First-principles data

compound & symmetry & system & theory & remark & result \\
\hline
Al$_{2}$Pd$_{3}$ & Fmmm, No. 69 & - & DFT (r2SCAN) & - & energy of formation -0.9 eV/atom \\
Hf$_{3}$Ir & P6$_{3}$/mmc, No. 194 & pressurized to 5 GPa & DFT (PBE) & - & density of states within about 0.2 eV of the Fermi level 1.083 states/eV per atom \\
InSbS3 & - & sheet & GLLB-SC & - & calculated band gap 1.9 eV \\
KBiRu$_{2}$O$_{6}$ & P4/mmm, No. 123 & - & DFT (PBEsol) & - & energy of formation -1.2 eV/atom \\
CdZnSn$_{4}$O$_{10}$ & Amm2, No. 38 & +1% biaxial strain parallel to (010) & DFT-LDA & - & volume 13 Å³/atom \\
CsCo$_{2}$As$_{2}$ & I4/mmm, No. 139 & - & DFT (r2SCAN) & - & calculated band gap 0.0 eV \\
Ge5C7 & Cm & -1.5% biaxial strain in the (010) plane & DFT (r2SCAN) & - & longest distance from C to its first shell of neighbours 2.209 Å; strain normal to the (010) plane 0.758 % \\
Ga2AlPAs2 & C2 & - & DFT (PBEsol) & - & shortest distance from As to its first shell of neighbours 2.441 Å; longest distance from As to its first shell of neighbours 2.454 Å \\
RbMnTlF$_{6}$ & Imma, No. 74 & - & DFT (r2SCAN) & - & net moment 0.0 μB/atom \\
SnGeO$_{4}$ & Cmmm, No. 65 & - & DFT (PBE) & without LO-TO splitting & top optical phonon 727 cm-1 \\
CSi$_{2}$N$_{4}$ & P2$_{1}$/m, No. 11 & under uniaxial strain of +2% in the [010] direction & GFN1-xTB (tight binding) & - & energy relative to the unstrained cell 4.178 meV/atom; uniaxial stress, positive in tension 7.039 GPa \\
GaAlAsSb & P3m1 & +0.8% biaxial strain in the (0001) plane & DFT (PBE) & doubtful: the gap is so narrow that the bands may be crossed or inverted & calculated smallest direct gap 0.105 eV \\